DFT results

Task: estimate the r²SCAN ΔSCF on r²SCAN+rVV10 geometries result for an I atom (in I3Ti; bonded to Ti; one of 3 alike) of reacted TiI4 (split into ClI3Ti (with Cl from the slab, with no bond to the surface) and I (on Si)) on Cl-terminated Si(100)-(2×1) (one Cl per dimer atom) (adsorbate coverage of 0.85 per nm²) (remark: not checked against measurements; other products may be lower).
Answer: initial-state part of the I 3d5/2 shift (relative to I bonded to Ti in gaseous titanium tetraiodide) 0.17 eV